Fe2S3 (R-3c)
functional: DFT (PBEsol)
atomic volume: 13.1 A^3/atom